{"compound": "hexagonal MoSSe", "space_group": "P6̄m2, No. 187", "system": "V(Mo)[0] center (next to 6 S), calculated in a cell of 24 atoms", "method": "PBE+D3(BJ)", "remark": "doubtful: the moment doesn't fit the electron count, so bands are partly filled on this k-mesh", "net spin magnetisation per cell [μB]": 1.807, "largest on-site spin moment [μB]": 0.259}
{"compound": "tetragonal Cu₂AlGaS₄", "space_group": "I4̄, No. 82", "system": "V(Cu)[0] center (site 2 of 2), calculated in a cell of 32 atoms", "method": "r2SCAN+rVV10", "remark": "doubtful: the moment doesn't fit the electron count, so bands are partly filled on this k-mesh", "net spin magnetisation per cell [μB]": 0.800, "largest on-site spin moment [μB]": 0.086}
{"compound": "tetragonal SiGeC₂", "space_group": "P4̄m2, No. 115", "system": "N(C) center (next to 4 Si), substituted fraction x = 1/16", "method": "HSE06 hybrid DFT", "remark": "doubtful", "net spin magnetisation per cell [μB]": 0.000, "largest on-site spin moment [μB]": 0.000}
{"compound": "monoclinic GeSi₂N₄", "space_group": "P2₁/m, No. 11", "system": "substitutional vanadium impurity at the Si site (site 1 of 2), substituted fraction x = 1/8", "method": "GGA-PBEsol", "net spin magnetisation per cell [μB]": 1, "largest on-site spin moment [μB]": 0.875}